| Formula | Symmetry | Case | Theory | Remark | Result | measured |
|---|---|---|---|---|---|---|
| HfTe | P-6m2 | neutral hafnium-on-tellurium antisite defect (HfTe), 36-atom supercell | GGA-PBEsol | - | density of states within about 0.4 eV of the Fermi level 0.393 states/eV per atom | - |
| BiFePb2O6(010) surface | C2/m | slab thickness = 5.7 Å | GGA-PBEsol | not the ground state | electron affinity 4.45 eV | - |
| Al6P3As2Sb | Cm | neutral arsenic-on-phosphorus antisite defect (AsP) (site 2 of 3), 72-atom supercell, referenced to the pure elements | r²SCAN+SOC | doubtful: it includes the strain energy of another functional's geometry | formation energy 0.14 eV | - |
| YVO4 (yttrium orthovanadate) | I41/amd | gold at the yttrium position (Au_Y), 1 out of 6 | r²SCAN+rVV10 | - | calculated widest gap near the Fermi level 2.143 eV; calculated gap between filled and empty levels 0.661 eV | undoped YVO4 (I41/amd): band gap 3.7 eV (host lattice of activated phosphor) |
| ordered ZrSe0.75S0.25 | I4mm | - | GGA-PBEsol | - | formation energy -1.37 eV/atom | - |
| NiCd3 | Pm-3m | (111) surface, 7.1 Å film | r²SCAN | - | surface energy 0.66 J/m2 | - |
| AgPd3Hf2(110) surface | P4mm | slab thickness = 9.7 Å | mTASK | - | work function 3.70 eV | - |
| ordered Mg0.2Cd0.8Se(010) surface | Cm | slab thickness = 4.3 Å | HSE | - | mean distance to the nearest neighbour 2.548 Å; distance between the film's outermost nuclei 2.631 Å; shortest distance between two atoms 2.499 Å | - |
| RbCaBrI2 | P21/m | (010) surface, 9.2 Å film | HISS | - | ionization potential 6.83 eV | - |
| Ru6NbTa2Ti3 | I4/mmm | neutral tantalum-on-titanium antisite defect (TaTi) (site 1 of 2), 24-atom supercell, referenced to the pure elements | PET-OMat-S (machine-learned potential) | - | formation energy 1.03 eV | - |
| SnSTe | Imma | neutral vacancy on the tin sublattice (VSn) (6-fold site), 36-atom supercell | HSE03 | - | density of states within about 0.4 eV of the Fermi level 0.110 states/eV per atom | - |
| Fe4NbHf5(101) surface | P4/mmm | slab thickness = 6.1 Å | N12 | doubtful | density of states within about 0.2 eV of the Fermi level 1.163 states/eV per atom | - |
| ordered Mg0.2Cd0.8S | R3m | - | MACE-MPA-0 (machine-learned potential) | without LO-TO splitting | highest zone-center phonon 342 cm-1 | - |
| V2NiS4 | C2/m | - | GGA-PBEsol | - | density of states within about 0.2 eV of the Fermi level 0.722 states/eV per atom | - |
| Ca2SiS4 | Fddd | - | HSE | - | calculated widest gap near the Fermi level 3.731 eV; calculated gap between filled and empty levels 3.731 eV | - |
| NbZr5HfN7 | R3m | neutral hafnium-on-zirconium antisite defect (HfZr) (site 1 of 5), 42-atom supercell | DFT-LDA | - | density of states within about 0.4 eV of the Fermi level 0.329 states/eV per atom | - |